First-principles data

A neutral V$_{Sn}$ center in a sheet of SnSe$_2$ (tin selenide) (under +1.5% of biaxial strain in its plane, 36-atom cell) was studied in DFT-HSE06, where its ionization potential equals 6.20 eV.
CsRb$_3$IrCuC$_4$ (P3m1, trigonal) was studied in HSE03, where its calculated band-gap energy equals 1.17 eV.
Zn$_2$SiO$_4$ (Pbam, orthorhombic) was studied in rigid-ion Morse (force field), where its VRH shear modulus G equals 92.53 GPa and its Hill Young's modulus E$_H$ equals 240.7 GPa.
ordered Cs$_{0.75}$K$_{0.25}$TlO (P1, triclinic) was studied in PBEsol+D3(BJ) (remark: doubtful: it includes the strain energy of another functional's geometry), where its formation energy referenced to the C2/m phases of KTlO and CsTlO equals 11.02 meV atom⁻¹.
The (100) surface plane of Mn$_2$AlAs (manganese aluminum arsenide) (P2$_1$, monoclinic) (4.7 Å film) was studied in DFT-PBE, where its DOS within ~0.2 eV of E$_F$ equals 0.584 states/eV per atom, its spin polarisation near the Fermi level equals -9.90 % and its maximum spin magnetic moment on a single atom equals 3.081 μB.
ordered Mg$_{0.75}$Zn$_{0.25}$O (Amm2, orthorhombic) was studied in PW91, where its volume per atom equals 12.9 Å³ per atom.
Within RPBE, a neutral N$_{i}$ center in ordered Zr$_{0.5}$Ti$_{0.5}$Si (Pmn2$_1$, orthorhombic) (32-atom cell, from the pure elements) (remark: doubtful: it includes the strain energy of another functional's geometry) is found to have a formation enthalpy of 0.54 eV.
Within r²SCAN+D3(BJ), an isolated sheet of Hf$_3$SSe$_5$ (R3, rhombohedral) (1 layer) is found to have a m$_e$* of 0.38 m_0.
Within DFT-PBEsol, the Au-Cu-Sn compound Au$_2$CuSn$_3$ (R$\bar{3}$c, rhombohedral) is found to have a DOS within ~0.4 eV of E$_F$ of 0.351 states/eV per atom.
Within DFT (LDA), a neutral N vacancy in WC-type NbN (P-6m2) (36-atom cell, N-rich) is found to have a formation enthalpy of 5.11 eV.
Within PBE0@PBE, the (110) surface of 3C-SiC (F-43m) (7.7 Å film, hydrogen-capped) is found to have an ionization potential of 6.11 eV.
Within DFT-PBEsol, In substituting for Si (next to 1 Ge, 4 Si and 5 W) in W3GeSi5 (Fmm2) (20% In) is found to have a DOS within ~0.4 eV of E$_F$ of 0.284 states/eV per atom.
Within MACE-MPA-0+D3(BJ) (machine-learned potential), ordered Ge$_{0.75}$Si$_{0.25}$O$_2$ (Pmmm, orthorhombic) is found to have a formation energy per atom of -2.12 eV per atom.
a (110)-oriented CsCl-type MnRh surface (16.9 Å film) was studied in DFT-PBEsol, where its magnetization M equals 2.04 Bohr magnetons per atom.
An isolated sheet of Sb$_2$Se$_2$Te (R3m, rhombohedral) (3 layers) was studied in r²SCAN+D3(BJ), where its calculated band-gap energy equals 0.16 eV.
A neutral O vacancy (4-fold site) in CaIrO3 (Cmcm) (30-atom cell) was studied in DFT-PBE (remark: doubtful), where its net spin magnetisation per cell equals 2.436 μB.